Calculated properties

Crystal; Symmetry; Case; Method; Result
orthorhombic KGe2N3; Cmc21, #36; point defect V_K; the study of a defect (r²SCAN, against HSE06's band edges, with one trapped carrier's self-interaction removed); defect's formation energy in mid-gap, under the growth that favours it 1.49 eV
Sc5Ge3; P63/mcm; -; r²SCAN; net magnetic moment 0.00 μB per atom